monoclinic rubidium tantalum sulfide (Rb3TaS6) (space group P21); rev-vdW-DF2; formation enthalpy -1.0 eV atom⁻¹